Simulation summary

- Ba2Cl3Br (space group P-3m1): HSE06 hybrid DFT calculated VBM–CBM gap 5.0 eV
- germanium(IV) oxide (GeO2) (space group Ama2, no. 40): DD-RSH-CAM energy at which optical absorption first reaches 10 per micrometre 8.932 eV, optical reflectivity at a wavelength of 589 nm 3.849 %, refractive index n (λ = 589 nm) 1.488, 589 nm extinction coefficient 0.000, refractive index n (λ = 193 nm) 1.586, 193 nm extinction coefficient 0.000; vs measured: GeO2 (quartz, P3121): refractive index = 1.735
- Nb2MoO8 (space group Cmm2), +2% biaxial strain in the (001) plane: r2SCAN meta-GGA CBM effective mass 2.53 m_0
- W2MoSe6 (space group P-6m2), +1.5% biaxial strain in the (0001) plane, other dimensions held: GFN1-xTB (tight binding) (remark: doubtful: it relaxed to a cell whose proportions differ from the given one's by over 8%) m_h* (harmonic average over directions) 0.730 m_0, strain energy E_s 4.932 meV atom⁻¹, mean in-plane stress (negative in compression) 2.620 GPa